formula; space group; case; functional; remark; vacuum work function [eV]
β-TaNO; P21/c; (010) surface, 7.5 Å film; AM05; doubtful; 3.18
(110)-oriented WMo₆ surface; #12; 13.0 Å film; DFT (PBE); -; 4.30